{"compound": "gas-phase abstraction Ru(EtCp)(dmpd) + CH3 → Ru(cyclo[C(CHCH3)CHCHCHCH])(dmpd) + CH4", "system": "dmpd: 2,4-dimethylpentadienyl", "method": "ωB97M-V//ωB97X-D3(BJ)", "remark": "this method missed its lab check on transition metals' reaction enthalpies", "reaction enthalpy at 298 K [kJ/mol]": -59.7, "Gibbs energy of reaction at 100 °C and 1 bar [kJ/mol]": -62.8, "Gibbs energy of reaction at 200 °C and 1 bar [kJ/mol]": -63.3, "Gibbs energy of reaction at 300 °C and 1 bar [kJ/mol]": -63.7, "Gibbs energy of reaction at 400 °C and 1 bar [kJ/mol]": -64.0}
{"compound": "gas-phase reaction Al(C2H5)2(dmap) → Al(CH3NCH2CH(CH3)O)(C2H5)2 + CH3", "system": "dmap: 1-dimethylamino-2-propoxide", "method": "CCSD(T)//PBE0-D3(BJ)", "remark": "not checked against measurements", "reaction enthalpy at 298 K [kJ/mol]": 329.6}
{"compound": "the gas-phase reaction MoO2Br2 + Si(CH3)(OSiH3)3 → MoO(OSi(OSiH3)3)(CH3)Br2", "system": "second reactant: a molecular model of a methyl; surface modeled: a low-k organosilicate", "method": "ωB97M-V//ωB97X-D3(BJ)", "remark": "not checked against measurements", "reaction enthalpy at 298 K [kJ/mol]": -37.8, "Gibbs energy of reaction at 100 °C and 1 bar [kJ/mol]": 35.8, "Gibbs energy of reaction at 200 °C and 1 bar [kJ/mol]": 56.1, "Gibbs energy of reaction at 300 °C and 1 bar [kJ/mol]": 76.3, "Gibbs energy of reaction at 400 °C and 1 bar [kJ/mol]": 96.3}
{"compound": "gas-phase reaction Al(N(CH3)2)2(CH3O) → Al(N(CH3)2)2 + CH3O", "method": "rev-vdW-DF2//PBE0-D3(BJ)", "remark": "not checked against measurements", "reaction enthalpy at 298 K [kJ/mol]": 446.8}